[r2SCAN meta-GGA] BaO3Zn2 (space group Immm, No. 71): energy of formation = -2.03 eV per atom
[r2SCAN+rVV10] CuGePTe (space group R3m): density = 5.37 g/cm³, energy above competing phases = 106 meV/atom, cohesive energy = 3.58 eV/atom, states at Fermi level = 0.29 per eV per atom
[r2SCAN meta-GGA] (0001)-oriented C2HfTa3 surface (space group P-3m1, No. 164) (remark: on (0001), next to Hf and Ta): energy of H2's fragments side by side in r2SCAN = -2.87 eV
[RPBE] Cu7Ag (space group Fm-3m), compare: elements: volume in RPBE = 13.22 Å³ per atom, formation energy in RPBE = 0.057 eV per atom
[r2SCAN+rVV10] BaBi2Pd2 (space group P21/m, No. 11): mean energy of a set of vacancies = 1.12 eV
[r2SCAN meta-GGA] Cu5S4 (space group P3m1), (01-11) surface: surface energy = 0.33 J/m²
[r2SCAN+rVV10] Sc4As3Te (space group Cmmm), (010) surface: surface energy = 0.79 J/m²
[HSE06 hybrid DFT] CdMg2Se2Te (space group Cmc21, No. 36): calculated least direct gap = 2.76 eV, density = 4.22 g/cm³, energy above competing phases = 45 meV/atom
[r2SCAN meta-GGA] (10-17)-oriented CN3Y8 surface (space group R-3m, No. 166): surface energy = 1.25 J/m²
[rev-vdW-DF2] Nb2Se (space group P4/nmm), (001) surface: work function = 4.20 eV
[r2SCAN+rVV10] LaMg7 (space group Immm, No. 71): net moment = 0.00 μB per atom
[r2SCAN meta-GGA] (114)-oriented AlNi12Pt3 surface (space group P4/mmm, No. 123): surface energy = 1.91 J/m²
[r2SCAN meta-GGA] Na3OsO4(OH)2 (space group P21/m): net moment = 0.00 μB per atom
[r2SCAN meta-GGA] (101)-oriented AuLaS2 surface (space group Pnnm, No. 58): surface energy = 0.47 J/m²
[r2SCAN meta-GGA] lanthanum cuprate (La2CuO4) (space group Cmce, No. 64), neutral O vacancy defect (Vac_O), O-rich: defect formation energy = 3.22 eV
[the study of adsorption in HSE06+D4 (starting from r2SCAN+rVV10's structures)] (10-14)-oriented HoKSe2 surface (space group R-3m, No. 166): adsorption energy of CO by HSE06+D4 = -0.55 eV
[r2SCAN meta-GGA] Ba8O32RuSr23 (space group Pmmm, No. 47): shear modulus = 49 GPa, Young's modulus = 123 GPa
[r2SCAN meta-GGA] (101)-oriented Be4Mo surface (space group I4/mmm, No. 139): surface energy = 2.60 J/m²
[r2SCAN meta-GGA] Mn12P7Th2 (space group P-6, No. 174): largest atomic moment = 3.77 μB, magnetisation = 0.00 T, size of the spin polarisation at Fermi level = 0.00 %, lead of parallel spins over the best other order = -123 meV per magnetic atom
[r2SCAN+rVV10] sodium silicide (NaSi) (space group C2/c, No. 15): density = 1.82 g/cm³, energy above competing phases = -62 meV/atom, cohesive energy = 3.04 eV/atom
[r2SCANh] Ga16Ge7S8Sn (space group I-4, No. 82): calculated band gap with spin-orbit coupling = 1.52 eV, density = 4.65 g/cm³, energy above competing phases = 27 meV/atom
[r2SCAN+rVV10] PdAl (space group R-3), (11-20) surface: surface energy = 1.79 J/m²
[RPA, on RPBE's structures] (111)-oriented L12 Pd3Sn surface: adsorption energy of H in the RPA = -0.55 eV, adsorption energy of CO in the RPA = -1.25 eV, adsorption energy of H less that of CO in the RPA = 0.70 eV
[r2SCAN+U] (010)-oriented MnO8W2Y surface (space group P-1, No. 2): adsorption energy of H on an anion = 0.14 eV